{"formula": "RhBO3", "sg": "R-3c", "xc": "GW (G0W0 from r2SCAN)", "calculated E_g [eV]": 2.8}
{"formula": "Heusler SnNi2Lu", "sg": "Fm-3m", "xc": "r2SCAN+rVV10", "calculated E_g [eV]": 0.0}